otherwise clean InN(10-10), reaction SiH4(g) + NH2* → NH(SiH3)* + H2(g) (exchange with a surface group; the molecule's Si atom gives one of its own H atoms to the leaving group, and takes the surface's) at a surface In atom, a neighbouring N bears H, 1.61 nm² cell
functional: r²SCAN+rVV10
remark: the surface rearranged as it relaxed
length of the new Si-N bond in the product: 1.68 Å
length of the new Si-H bond in the product: 1.48 Å

OH-terminated α-cristobalite SiO2(101) with 4.9 OH nm⁻² as single silanols, reaction O-SiMe(NMe2)2* + NH3 → O-SiMe(NH2)(NMe2)* + HNMe2 (co-reactant's ligand exchange; following O-H* + SiMe(NMe2)3 → O-SiMe(NMe2)2* + HNMe2; the grafted Si is bonded to one O of the surface), cell area 1.63 nm²
functional: r²SCAN+rVV10
length of the new Si-N bond in the product: 1.74 Å
length of the new H-O bond in the product: 0.98 Å

H-saturated Si(100)-2×1 (two H per dimer, one on each Si), reaction Si-H* + Zr(NEtMe)4 → Si-NEtMe* + ZrH(NEtMe)3 (ligand's swap with surface hydrogen), cell area 1.18 nm²
functional: r²SCAN+rVV10
length of the new Si-N bond in the product: 1.73 Å